WC gives hexagonal MnWC2 (P6_3/mmc) (remark: doubtful: it includes the strain energy of another functional's geometry) an E_f of -0.01 eV/atom.
r2SCAN gives tetragonal Ba5Hf4Te13 (I4/mmm) an E_f of -1.36 eV/atom.
MS2 gives trigonal KCaSbCl6 (P312) (remark: doubtful: it includes the strain energy of another functional's geometry) an E_f of -1.76 eV/atom.
rVV10 gives monoclinic PdSe2 an E_f of -0.27 eV/atom.
HSE06 gives cubic WMg6 (Fm-3m) an E_f of 0.36 eV/atom.
AM05 predicts that NaHgPS4 (I-4) has an E_f of -0.43 eV/atom.
LDA gives YGa3 (Pm-3m) an E_f of -0.59 eV/atom.
HSE06 gives hexagonal K2UF6 (P-62m) an E_f of -3.63 eV/atom.